Formula, System, Method, Remark, Result
V_O–H complex near the a-HfO2/a-Al2O3 interface, 0.9 Å into the amorphous Al2O3 from interface 1, HISS, one site in one model; includes a wider rearrangement of the stack; not checked against measurements, "binding energy of H relative to a free H atom (positive if bound), Fermi level at the CBM of amorphous HfO2 4.09 eV"
Si on Ga's site with added H near the interface of Si3N4 on the polar faces of GaN, "5.9 Å into the GaN from interface 1, the Ga face, (0001), of GaN against Si3N4", HISS, one site in one model; not checked against measurements, "H binding energy E_b (free-atom reference, positive if bound, E_F at the GaN CBM) 1.48 eV"
H added to a regular As-As bond near the interface of Al2O3 on the As-terminated (001) face of GaAs, "1.0 Å into the GaAs from interface 1, the upper As-terminated (001) face of GaAs against Al2O3", HISS, one site in one model; not checked against measurements, "hydrogen binding energy (positive when bound, relative to the free atom) for a charge-conserving reaction at q = 0 1.57 eV; hydrogen binding energy (positive when bound, relative to the free atom) for a charge-conserving reaction at q = -1 2.91 eV; binding energy relative to an isolated H atom with the Fermi level at midgap of GaAs (positive = bound) 2.02 eV; H binding energy E_b (free-atom reference, positive if bound, E_F at the GaAs CBM) 2.83 eV"